Calculated properties

Q: What does r2SCAN+rVV10 shifted to the HSE06 gap give for Sb5O7I in P-62c?
A: The refractive index at 589 nm (E ⊥ c) is 2.31 and the c-axis refractive index at 589 nm is 2.30.
Experiment gives Sb5O7I (2MC (alpha), P21/c) a refractive index of 2.25 (n1, first main vibration direction in the a-c plane).

Q: What does r2SCAN+rVV10 give for Tl3LaPu2Te6 in C2/m?
A: The ⟨V_Bader⟩(Tl) is 32.6 Å3, the ⟨V_Bader⟩(La) is 23.7 Å3, the ⟨V_Bader⟩(Pu) is 23.6 Å3 and the ⟨V_Bader⟩(Te) is 44.1 Å3.